DFT (r2SCAN) gives a Zn atom (bonded to 4 O; 3.45 Å from the defect) at interstitial H (charge -1; as a hydroxyl; nearest metals Ga at 2.4 Å, In at 2.5 Å, In at 2.6 Å, In at 2.8 Å and Ga at 3.0 Å) in InGaZnO4 in a low-density amorphous state at 4.75 g/cm³ (remark: such values missed their lab check; a learned potential made the glass; it may ionize in a larger cell; metals trap two of the electrons, and in HSE06 such forms are almost never as stable as charge +1) a quadrupole coupling C_Q of ⁶⁷Zn of 19.4 MHz and a field-gradient asymmetry η of 0.41.